Calculated properties

1. gas-phase reaction WF4 → WF3 + F: PBE0-D3(BJ) interatomic distance from tungsten to the fluorine atom of the leaving ligand in the reactant 1.821 angstrom, total WMBO to the leaving ligand 0.88, relaxed stretching force constant of the bond being broken 532 N/m, Q_Bader(L), L = leaving ligand, reactant geometry -0.62 e, De to unrelaxed fragments 608 kJ mol⁻¹